When Y6In2C (#225) is calculated with DFT (PBEsol), the Poisson's ratio νH in the Hill approximation is 0.217, the vL (polycrystal) is 4.612 km/s, the isotropic aggregate VS is 2.774 km/s and the Debye temperature from elastic constants is 311.5 K.
We ran hybrid DFT (HSE06) on the Ni_Rh defect in TaMn4Rh (#216) (substitution level 1/4) (remark: doubtful: the cell isn't fully relaxed) and found that its ΔE_sub is 1.0 eV.
We ran hybrid DFT (HSE06) on BaSr3Pd4Te4 (C2) and found that its formation energy referenced to the I41md phases of BaPdTe and SrPdTe is 4.492 meV per atom.
We ran HSE12s on the KNaLaNbO5(100) surface (#129) (5.8 Å slab) and found that its valence band maximum below the vacuum level is 6.3 eV.
We ran DFT (PBEsol) on the Cs2NaMnH6(11-20) surface (#164) (6.2 Å slab) and found that its conduction band minimum below the vacuum level is 1.6 eV.
When the neutral v_Ge defect (site 3 of 13) in SnGe13 (#8) (42-atom supercell) is calculated with DFT (PBEsol), the theoretical gap between the highest occupied and lowest unoccupied levels is 0.000 eV.
When the neutral Ir_Cu defect in Ir3Cu (#123) (Cu-rich limit, 32-atom supercell) is calculated with PET-OMat-S (machine-learned potential), the E_f is 0.2 eV.
When ZrTiNb2Si8 (C222) is calculated with revTPSS (remark: doubtful: it includes the strain energy of another functional's geometry), the formation enthalpy is -0.7 eV atom⁻¹.
When NiCu2 (P-3m1) is calculated with DFT (r2SCAN), the electronic DOS in a window of about ±0.4 eV centered on the Fermi energy is 0.645 states/eV per atom.
We ran PBEsol+DMFT on the Pb_As defect in Pt5NiAs (#47) (substitution level 1/4) and found that its largest long-lived d-shell local moment in the paramagnetic state is 0.534 μ_B and its largest instantaneous d-shell moment m_inst is 1.063 μ_B.
When ZrTi2NiSi4 (#6) is calculated with TM (remark: doubtful: the average over energy may be far from the value at the Fermi level itself, and can even change the other way), the electronic DOS in a window of about ±0.4 eV centered on the Fermi energy is 0.581 states/eV per atom.
We ran HSE06+D3 on a sheet of ZrSnS3Se (Pmn21) (3 layers) (remark: doubtful) and found that its conduction band minimum below the vacuum level is 6.0 eV.
We ran DFT (r2SCAN) on the neutral Pb_Te defect in Pb2STe (#166) (32-atom supercell) and found that its net spin magnetization integrated over the cell is 1.998 μ_B and its maximum local spin moment is 0.375 μ_B.
We ran DFT (r2SCAN) on the Cr_V defect in Ti5VN3 (#65) (substitution level 1/4) (remark: doubtful) and found that its maximum local spin moment is 1.937 μ_B.
When the IrBi2(001) surface (#12) (11.4 Å slab) is calculated with DFT (PBEsol), the specific surface energy is 0.6 J/m^2.
When Ba2TbSbO6 (#225) is calculated with hybrid DFT (HSE06), the maximum local spin moment is 5.882 μ_B.
When the neutral v_S defect (next to 1 Ta and 2 Zr) in Zr3TaS8 (#166) (24-atom supercell) is calculated with r2SCAN+D3(BJ), the electronic DOS in a window of about ±0.4 eV centered on the Fermi energy is 0.372 states/eV per atom.
We ran DFT (r2SCAN) on the Co4Ni(001) surface (#71) (12.2 Å slab) (remark: doubtful: it includes the strain energy of another functional's geometry) and found that its specific surface energy is 2.7 J/m^2.
When half-Heusler ErNiSb is calculated with hybrid DFT (HSE06) (remark: doubtful), the theoretical band gap is 0.3 eV.
We ran DFT (r2SCAN) on Ir4RhCu2 (#71) and found that its volume is 13 A^3/atom.
We ran DFT (PBEsol) on CaB2SiO6 (#148) and found that its modulus of rigidity (Hill average) is 79.69 GPa, its Young's modulus (Voigt–Reuss–Hill average) is 202.8 GPa, its C11 is 376.5 GPa and its C12 is 94.22 GPa.
We ran DFT (PBEsol) on the U2AsN2(11-20) surface (#164) (3.8 Å slab) and found that its total magnetic moment per atom is 0.6 μB per atom.
When a neutral Rh-on-Hf antisite in HfRhNiSn (F-43m) (32-atom cell, from the pure elements) is calculated with BLYP (remark: doubtful: it includes the strain energy of another functional's geometry), the E_f is 1.3 eV.
When the RbCl2(100) surface (#139) (11.2 Å slab) is calculated with r2SCAN+SOC, the theoretical band gap is 2.4 eV.
When the (100) surface of CuClI (P-1) (12.0 Å film) is calculated with DFT (r2SCAN), the work function φ is 6.3 eV.
When the neutral Se_S defect (next to 1 Mo and 2 Ta) in TaMoS2Se2 (#26) (24-atom supercell) is calculated with HSE06+D3(BJ), the electronic DOS in a window of about ±0.4 eV centered on the Fermi energy is 0.281 states/eV per atom.
We ran mBEEF on Ag4Bi2Sb2TeSe7 (#10) (large pair separation) and found that its theoretical gap between the highest occupied and lowest unoccupied levels is 0.162 eV.
When the neutral v_Ge defect in Ti4GeSi (#124) (pure-element reservoirs, 24-atom supercell) is calculated with MS2 (remark: doubtful: it includes the strain energy of another functional's geometry), the E_f is 3.0 eV.
We ran DFT (PBEsol) on Au2ZnAt4 (I-42m) and found that its modulus of rigidity (Hill average) is 6.80 GPa, its Young's modulus (Voigt–Reuss–Hill average) is 18.13 GPa, its C11 is 24.12 GPa, its C12 is 13.66 GPa, its C13 is 16.17 GPa and its C33 is 22.61 GPa.
We ran DFT (r2SCAN) on Si6CSn5 (#5) and found that its average distance from Sn to its 4 nearest neighbors is 2.603 angstrom.
We ran DFT (PBEsol) on WAs (#109) and found that its volume is 16 A^3/atom.
We ran DFT (PBEsol) on Zr3ZnP (Cmcm) and found that its formation enthalpy is -0.7 eV atom⁻¹.